Simulation summary

Formula & Space group & System & Functional & Remark & Theoretical E$_g$ [eV] \\
\hline
KIBr$_2$ & R$\bar{3}$m & - & HSE06 hybrid DFT & - & 2.93 \\
MoRu$_3$Si$_2$ (molybdenum ruthenium silicide) & P4/mmm & - & r²SCAN+rVV10 & - & 0.00 \\
In5GaP4Sb2 & Pmm2 & -0.8% biaxial strain in the (010) plane & HSE06 hybrid DFT & - & 0.56 \\
BiAs7Te12 & Pm & - & rev-vdW-DF2 & doubtful: the gap is so narrow that the bands may be crossed or inverted & 0.11 \\
HfCuGa & Pnma & - & rSCAN & - & 0.00 \\
PbMg$_2$Se$_2$Te & Immm & - & HSE06 hybrid DFT & - & 1.07 \\
S$_8$O & Pca2$_1$ & at 8 GPa & DD-r²SCANH & - & 2.76 \\
CuSiF$_6$ & P$\bar{1}$ & fixed CuGeF$_6$ cell & HSE06 hybrid DFT & - & 4.71 \\
beta-USi$_2$ & P6/mmm & biaxially strained by +3% in the (10$\bar{1}$0) plane, cell otherwise fixed & DFT (PBEsol) & - & 0.00 \\
Cr-Co-Sn compound Cr$_2$Co$_3$Sn$_2$ & R3m & - & r2SCAN meta-GGA & doubtful & 0.00 \\
Sn$_2$GeTe$_6$ & P$\bar{3}$m1 & - & LDA (VWN) & - & 0.00 \\
Ti$_4$MoWSe$_2$Te$_{10}$ & Cm & uniaxial [010] strain of -3%, laterally clamped & HSE06 hybrid DFT & - & 0.00 \\
TiMo$_2$VTe$_8$ (titanium molybdenum vanadium telluride) & Pmm2 & - & rev-vdW-DF2 & - & 0.00 \\
Ga$_8$P$_7$Sb & I$\bar{4}$2m & biaxially strained by +1.6% in the (001) plane, cell otherwise fixed & HSE06 hybrid DFT & - & 1.83 \\
Cu$_3$TeS$_3$F & R3m & - & WC & - & 0.27 \\
LaYSbBi & R3m & [11$\bar{2}$0] axis strained uniaxially by +2% & HSE06 hybrid DFT & - & 0.00 \\
Pb$_2$Hg$_4$SSe$_5$ & P3m1 & - & B3PW91 & doubtful & 0.87 \\
InAl$_5$P$_2$As$_4$ & P3m1 & at 1.5 GPa & HSE06 hybrid DFT & - & 1.29 \\
O3-NaCoO2 & R-3m & +1% uniaxial strain along [1-100] & HSE03 & - & 3.68 \\
Pb4SSeTe2 & P4/mmm & - & B1WC & - & 0.70 \\
HfTiGe$_2$O$_8$ & I$\bar{4}$ & (001) biaxial strain, ε = +1.6% & HSE06 hybrid DFT & - & 4.06 \\
HgZn$_2$Te$_3$ (mercury zinc telluride) & Cc & - & sX-LDA & - & 1.14 \\
InGaSTe & Ima2 & at 3 GPa & DFT-LDA & doubtful: the gap is so narrow that the bands may be crossed or inverted & 0.06 \\
C$_{18}$H$_{14}$O$_2$Se$_2$ & P$\bar{1}$ & (001) biaxial strain, ε = +1.5% & HSE06+D3 & - & 1.43 \\